First-principles data

SiHMe3 adsorbed on bare monoclinic HfO2(-111), coverage 0.76 per nm², intact | r²SCAN+rVV10 | surface distortion energy 0.14 eV | adsorbate strain energy (distortion/interaction analysis) 0.09 eV | interaction energy of adsorbate and substrate frozen in their adsorbed geometries -1.15 eV | nonlocal correlation contribution to the adsorption energy (dispersion) -0.42 eV
(111) face of bare copper, ordered monolayer of the alkyne C20H38 (R-C≡CH → RCC* + ½ H2, R = octadecyl), surface density 5.21 molecules per nm², 2 in each cell | r²SCAN+rVV10 on rev-vdW-DF2 geometries (remark: this kind of calculation missed its lab check; such changes were mostly too negative) | WF shift vs. uncoated substrate -2.01 eV
outward diffusion of O at the Rh(111) surface, the most weakly bound atom of an adsorbed layer of 5.3 O atoms/nm² (3 per cell), with the others left on the surface, from its most stable site up to 2.15 Å deep to that on the surface | BEEF-vdW + harmonic transition-state theory on rescaled rev-vdW-DF2 geometries and vibrations (remark: not checked against measurements) | log₁₀[k(200 °C)/s⁻¹] 12.5 | log₁₀[k(300 °C)/s⁻¹] 12.6 | log₁₀[k(400 °C)/s⁻¹] 12.7
RhSi (P213), glide by [010] on the (001) slip plane, glide plane in the 1.43 Å interlayer gap | r²SCAN (remark: not checked against measurements) | unstable stacking energy, atoms relaxed only perpendicular to the fault plane 1113 mJ/m² | position of the unstable stacking fault as a fraction of the slip vector (normal relaxation only) 0.28 | τ_max (relaxed only along the normal) 14.65 GPa